Simulation summary

crystal  symmetry  case  functional  remark  result
tetragonal YCoC  #131  -  r2SCAN  not an altermagnet  degree of spin polarisation of a current flowing in the best direction 0.00 %; maximal altermagnetic spin-splitting energy 0.00 eV; average AM spin splitting 0.000 eV
monoclinic Sr2VO4F  #15  -  r2SCAN  -  computed energy gap 4.29 eV
HfVF6  R-3  -  r2SCAN  -  B_0 7 GPa
OsSe6  P-1  -  r²SCAN+rVV10  -  computed energy gap 0.00 eV
tetragonal Nb2Mn  #139  -  r²SCAN with the coupling to phonons  -  r2SCAN Sommerfeld coefficient 4.12 mJ/(mol K²)
LaSmTh2O6  R-3m  -  r²SCAN0  -  mean atomic volume 16.3 Å³/atom
monoclinic BiSe2  #12  -  HSE06  -  computed E_g (direct) 1.30 eV
orthorhombic Pb2BiInTeSe3  #47  -  r²SCAN+rVV10  -  magnetization M 0.00 Bohr magnetons per atom
orthorhombic VWFe6  #38  -  OFR2  -  formation energy per atom 0.09 eV/atom
trigonal TiV2Co9  #164  double counting: fixed, bands: r2scan, kelvin: 600  r²SCAN+DMFT at 600 K with a fixed double counting  -  minimum of the magnetic-ion character at the VBM and at the CBM (DMFT, 0 if gapless or if the gap is set by a wide band) 0.00 %
trigonal IrV2O6  #150  -  r2SCAN  -  mean atomic volume 9.8 Å³/atom
orthorhombic Rb3Cu2O5  #63  (021)-oriented surface  r2SCAN  -  surface formation energy 0.23 J m-2